formula, system, theory, remark, reaction energy of the ligand's uptake [eV]
fluorine-passivated wurtzite ZnO(10-10) with 11.9 fluorine atoms per nm², "reaction Zn* + F* + HCOOH(g) → Zn(HCOO)* + HF(g) at a top Zn atom (originally bonded to 4 F and 1 O), 1.34 nm² cell", rev-vdW-DF2//r2SCAN+rVV10, "not checked against measurements; the surface is metastable, as it has a lower form", -0.12
a-HfO2 with 6.7 F/nm², "reaction Hf* + F* + C2H6(g) → Hf(C2H5)* + HF(g) at a top Hf atom (originally bonded to 5 F and 1 O), 1.19 nm² cell", HSE06-D3(BJ)//r2SCAN+rVV10, "not checked against measurements; one patch of a glass that a learned potential made; the surface is metastable, as it has a lower form", 2.20
bare amorphous Al2O3 surface, "reaction Al(acac)2* + Hacac(g) → Al(acac)3* + H* (on O) at a top Al atom (originally bonded to 3 O), 1.11 nm² cell", RPBE//r2SCAN+rVV10, not checked against measurements; a state may be metastable; crowded by its periodic images; one patch of a glass that a learned potential made, 0.40
α-AlF3(01-12) at its fivefold site, "reaction Al* + F* + SiH4(g) → AlH* + SiH3F(g) at a top Al atom (originally bonded to 5 F), 1.92 nm² cell", ωB97M-V//r2SCAN+rVV10, not checked against measurements; a state may be metastable, 1.18
"In2O3(111) (bixbyite, Ia-3, fluorinated surface, 3.4 F/nm²)", "reaction In* + F* + CH3OH(g) → In(OCH3)* + HF(g) at a top In atom (originally bonded to 3 O and 3 F), 1.78 nm² cell", r2SCAN+rVV10, not checked against measurements, 0.05
adsorbate-free β-Ga2O3(010), "reaction GaCl3* + CO(g) → GaCl3(CO)* at a top Ga atom (originally bonded to 3 O), 1.37 nm² cell", HSE06-D3(BJ)//r2SCAN+rVV10, "not checked against measurements; a state may be metastable; the surface is metastable, as it has a lower form", 0.81
clean (-111) facet of m-ZrO2, "reaction Zr(tfac)* + Htfac(g) → Zr(tfac)2* + H* (on O) (tfac = trifluoroacetylacetonate) at a top Zr atom (originally bonded to 6 O), 1.33 nm² cell", RPBE//r2SCAN+rVV10, not checked against measurements; a state may be metastable; crowded by its periodic images, 0.23
β-ZrF4(100) carrying one extra ZrF4 formula unit, "reaction Zr* + PMe3(g) → Zr(PMe3)* at the added Zr atom (originally bonded to 6 F), 1.54 nm² cell", RPBE//r2SCAN+rVV10, not checked against measurements; a state may be metastable, -0.60
β-ZrF4(100) carrying one extra ZrF4 formula unit, "reaction Zr(CH3)3* + F* + Al(CH3)3(g) → Zr(CH3)4* + AlF(CH3)2(g) at the added Zr atom (originally bonded to 6 F), 1.54 nm² cell", HSE06-D3(BJ)//r2SCAN+rVV10, not checked against measurements, 0.72
HfF4(100) with one added HfF4 unit, "reaction Hf* + F* + HCOOH(g) → Hf(HCOO)* + HF(g) at the added Hf atom (originally bonded to 6 F), 1.52 nm² cell", HSE06-D3(BJ)//r2SCAN+rVV10, not checked against measurements, -0.48
(110)-oriented rutile TiO2 with a bare surface, "reaction Ti(CH3COO)2* + CH3COOH(g) → Ti(CH3COO)3* + H* (on O) at a top Ti atom (originally bonded to 5 O), 1.15 nm² cell", HSE06-D3(BJ)//r2SCAN+rVV10, not checked against measurements; a state may be metastable; sensitive to the slab's thickness, -0.69
amorphous AlOF model, "reaction Al* + F* + Si(CH3)3(OCH3)(g) → Al(OCH3)* + SiF(CH3)3(g) at a top Al atom (originally bonded to 4 F and 2 O), in a rebuilt form of the surface, 1.39 nm² cell", ωB97M-V//r2SCAN+rVV10, not checked against measurements; one site of one small amorphous model, -0.48